Simulation summary

Within scalar-relativistic ωB97M-V, an isolated pair of neutral Al and Hg atoms (lowest electronic state found, relative to the separate atoms) (remark: not checked against measurements) is found to have a pair interaction energy at an interatomic distance of 0.6 Å of 853.8 eV, a pair interaction energy at an interatomic distance of 0.7 Å of 510.5 eV, a pair interaction energy at an interatomic distance of 0.8 Å of 320.4 eV, a pair interaction energy at an interatomic distance of 0.9 Å of 205.2 eV, a pair interaction energy at an interatomic distance of 1 Å of 130.6 eV and a pair interaction energy at an interatomic distance of 1.1 Å of 83.88 eV.

Within scalar-relativistic LDA, a free pair of neutral nitrogen and potassium atoms (lowest electronic state found, relative to the separated-atom limit) (remark: not checked against measurements) is found to have a pair interaction energy at an interatomic distance of 0.35 Å of 887.4 eV, a pair interaction energy at an interatomic distance of 0.4 Å of 640.7 eV, a pair interaction energy at an interatomic distance of 0.45 Å of 479.4 eV, a pair interaction energy at an interatomic distance of 0.5 Å of 367.5 eV, a pair interaction energy at an interatomic distance of 0.6 Å of 216.8 eV and a pair interaction energy at an interatomic distance of 0.7 Å of 123.3 eV.

Within scalar-relativistic MP2, an isolated pair of neutral Sb and Xe atoms (lowest electronic state found, relative to the separate atoms) (remark: not checked against measurements) is found to have a pair interaction energy at an interatomic distance of 1.4 Å of 71.94 eV, a pair interaction energy at an interatomic distance of 1.5 Å of 51.10 eV, a pair interaction energy at an interatomic distance of 1.6 Å of 36.39 eV, a pair interaction energy at an interatomic distance of 1.8 Å of 18.48 eV, a pair interaction energy at an interatomic distance of 2 Å of 9.490 eV and a pair interaction energy at an interatomic distance of 2.2 Å of 5.081 eV.

a free pair of neutral sodium and palladium atoms (lowest electronic state found, relative to the separated-atom limit) was studied in scalar-relativistic r²SCAN (remark: not checked against measurements), where its pair interaction energy at an interatomic distance of 1.8 Å equals 1.399 eV, its pair interaction energy at an interatomic distance of 2 Å equals -0.191 eV and its pair interaction energy at an interatomic distance of 2.2 Å equals -0.948 eV.

Within scalar-relativistic ωB97M-V, a free pair of neutral molybdenum and tellurium atoms (lowest electronic state found, relative to the separated-atom limit) (remark: not checked against measurements) is found to have a pair interaction energy at an interatomic distance of 1.4 Å of 52.29 eV, a pair interaction energy at an interatomic distance of 1.5 Å of 34.48 eV, a pair interaction energy at an interatomic distance of 1.6 Å of 21.69 eV, a pair interaction energy at an interatomic distance of 1.8 Å of 7.425 eV, a pair interaction energy at an interatomic distance of 2 Å of 1.289 eV and a pair interaction energy at an interatomic distance of 2.2 Å of -1.344 eV.

Within scalar-relativistic MP2, a free pair of neutral oxygen and lanthanum atoms (lowest electronic state found, relative to the separated-atom limit) (remark: not checked against measurements) is found to have a pair interaction energy at an interatomic distance of 0.7 Å of 300.8 eV, a pair interaction energy at an interatomic distance of 0.8 Å of 183.4 eV, a pair interaction energy at an interatomic distance of 0.9 Å of 106.5 eV, a pair interaction energy at an interatomic distance of 1 Å of 58.87 eV, a pair interaction energy at an interatomic distance of 1.1 Å of 30.47 eV and a pair interaction energy at an interatomic distance of 1.2 Å of 13.73 eV.

Within scalar-relativistic ωB97M-V, a free pair of neutral chlorine and krypton atoms (lowest electronic state found, relative to the separated-atom limit) (remark: not checked against measurements) is found to have a pair interaction energy at an interatomic distance of 1.1 Å of 83.81 eV, a pair interaction energy at an interatomic distance of 1.2 Å of 55.85 eV, a pair interaction energy at an interatomic distance of 1.3 Å of 37.69 eV, a pair interaction energy at an interatomic distance of 1.4 Å of 26.04 eV, a pair interaction energy at an interatomic distance of 1.5 Å of 18.72 eV and a pair interaction energy at an interatomic distance of 1.6 Å of 13.14 eV.

an isolated pair of neutral Ru and Ag atoms (lowest electronic state found, relative to the separate atoms) was studied in scalar-relativistic MP2 (remark: not checked against measurements), where its pair interaction energy at an interatomic distance of 1 Å equals 207.3 eV, its pair interaction energy at an interatomic distance of 1.1 Å equals 131.0 eV, its pair interaction energy at an interatomic distance of 1.2 Å equals 83.96 eV, its pair interaction energy at an interatomic distance of 1.3 Å equals 53.94 eV, its pair interaction energy at an interatomic distance of 1.4 Å equals 34.49 eV and its pair interaction energy at an interatomic distance of 1.5 Å equals 21.91 eV.